Simulation summary

When As substituting for Mg in magnesium carbide MgC₂ (P4₂/mnm) (1 in 16) is calculated with DD-RSH-CAM, the net spin moment of the cell is 1 μB and the largest spin moment on one atom is 0.355 μB.
We ran r2SCANh on Mn substituting for vanadium (site 1 of 3) in barium vanadium oxide BaV₃O₈ (P2₁/m) (1 in 12) and found that its net spin moment of the cell is 6 μB and its largest spin moment on one atom is 2.615 μB.
When In substituting for Sn in sodium cadmium tin bromide Na₂CdSnBr₆ (R3) (1 in 4) is calculated with r2SCAN meta-GGA, the net spin moment of the cell is 1 μB and the largest spin moment on one atom is 0.361 μB.
We ran r2SCAN+rVV10 on a neutral La vacancy in La2PbI2 (R-3m) (35-atom cell) and found that its net spin moment of the cell is 1 μB and its largest spin moment on one atom is 0.128 μB.
We ran r2SCAN+rVV10 on vanadium substituting for Ti in tetragonal PbTiO₃ (1 in 8) and found that its net spin moment of the cell is 1 μB and its largest spin moment on one atom is 0.745 μB.
When As substituting for Se (site 1 of 3) in Rb2Sb2SSe3 (P1) (1 in 12) is calculated with r2SCAN+rVV10, the net spin moment of the cell is 1 μB and the largest spin moment on one atom is 0.302 μB.
We ran LDA+SOC on Ga substituting for Sn in RbSn2Cl5 (I4/mcm) (12.5% Ga) and found that its net spin moment of the cell is 1.004 μB, its largest spin moment on one atom is 0.359 μB and its largest orbital moment on one atom, in size is 0.001 μB.
We ran r2SCAN meta-GGA on Ti substituting for La in LaO2 (Immm) (1 in 10) and found that its net spin moment of the cell is 1 μB and its largest spin moment on one atom is 0.216 μB.
We ran DFT (PBEsol) on Sb substituting for Si in Cs₂SiF₆ (Fm3̄m) (1 in 4) and found that its net spin moment of the cell is 1 μB and its largest spin moment on one atom is 0.156 μB.
When Te substituting for Ta in orthorhombic LaTaO₄ (12.5% Te) is calculated with DFT (PBEsol), the net spin moment of the cell is 1 μB and the largest spin moment on one atom is 0.141 μB.
We ran AM05 on As substituting for O (site 3 of 4) in Bi₂GeO₅ (Cm) (1 in 20) and found that its net spin moment of the cell is 1 μB and its largest spin moment on one atom is 0.334 μB.
We ran DFT (PBEsol) on vanadium substituting for U in potassium uranium oxide K₂UO₄ (I4/mmm) (11.1% V) and found that its net spin moment of the cell is 1 μB and its largest spin moment on one atom is 0.086 μB.